Within r²SCAN, N1 Sc2(001) (No. 141) (slab thickness = 9.5 Å) is found to have a workfunction of 2.81 eV. Within r²SCAN, Ru5 Ta1 Ti4(110) (No. 123) (slab thickness = 8.7 Å) is found to have a mean nearest-neighbor separation of 2.584 Å, a film thickness (nucleus to nucleus) of 6.752 Å and a minimum distance between any two atoms of 2.480 Å. Within MACE-MPA-0 (machine-learned potential), Ag2 Fe1 O8 Ru1 (No. 82) is found to have a frequency of the highest optical mode at Γ in the computed cell of 753.9 cm⁻¹. Ag1 Cu5 Zn4(110) (No. 123) (slab thickness = 4.2 Å) was studied in r²SCAN (remark: doubtful: the cells may differ in a second way, such as a distortion that only some of them made, so their differences needn't come from the stated change), where its workfunction equals 4.47 eV. Within r²SCAN, Cu1 Ni2(001) (No. 141) (slab thickness = 5.2 Å) (remark: doubtful) is found to have a magnetic moment of 0.49 μB/atom. Within OFR2, Co3 Cr2 Ni3 S8 (No. 22) is found to have a DOS near EF (about ±0.4 eV) of 0.744 states/eV per atom, a spin polarization P close to the Fermi level of -14.31 % and a largest atomic spin magnetic moment of 1.469 μB. Cd substituting for In in InSiTe3 (P-31m) (1 in 6) was studied in r2SCAN+D3(BJ), where its energy of substitution equals 0.68 eV. Co3Cu5 (R-3m) was studied in r²SCAN, where its unit-cell parameter a equals 2.486 Å, its unit-cell edge length c equals 50.56 Å, its density equals 9.104 g/cm3, its mean nearest-neighbor separation equals 2.486 Å and its minimum distance between any two atoms equals 2.486 Å. Ba1 In8 Mg4 (No. 12) was studied in r²SCAN, where its DOS near EF (about ±0.4 eV) equals 0.373 states/eV per atom. Within r2SCAN+D3(BJ)-ATM, a neutral sulfur vacancy defect (Vac_{S}) (site 5 of 5) in ordered HfSnS₂.₅Se₁.₅ (No. 156) (48-atom supercell, referenced to the pure elements) is found to have a defect formation energy of 4.62 eV. Within SOGGA, Al2 Ni3(100) (No. 43) (slab thickness = 4.2 Å) (remark: doubtful: it includes the strain energy of another functional's geometry) is found to have a specific surface energy of 2.26 J/m^2. BaSrMgZnN (Pmmm) was studied in PBEsol, where its volume per atom equals 25.0 Å³ per atom.